Cu4Si (space group I4/m) / DFT (r2SCAN) / reflectance dip wavelength 530 nm / reflectance at the local minimum of the reflection spectrum 48 %
MgAg3Zn2 intermetallic (space group P4/mmm) / DFT (r2SCAN) / reflectance dip wavelength 540 nm / reflectance at the local minimum of the reflection spectrum 55 %
Fr2NaCdF6 (francium sodium cadmium fluoride) (space group Fm-3m) / DFT (r2SCAN) / reflectance dip wavelength 490 nm / reflectance at the local minimum of the reflection spectrum 0.0 %
Sc6RhSn2 intermetallic (space group P-62m) / DFT (r2SCAN) / reflectance dip wavelength 430 nm / reflectance at the local minimum of the reflection spectrum 40 %
La5AsS4 (space group I4/mmm) / r2SCAN+rVV10 / reflectance dip wavelength 570 nm / reflectance at the local minimum of the reflection spectrum 15 %
anti-ThCr2Si2-type Er2BiO2 / DFT (r2SCAN) / reflectance dip wavelength 500 nm / reflectance at the local minimum of the reflection spectrum 9 %
ScPd2Cd intermetallic (space group Fm-3m) / DFT (r2SCAN) / reflectance dip wavelength 520 nm / reflectance at the local minimum of the reflection spectrum 35 %
Sc2TiRh3 intermetallic (space group Cmmm) / DFT (r2SCAN) / reflectance dip wavelength 480 nm / reflectance at the local minimum of the reflection spectrum 37 %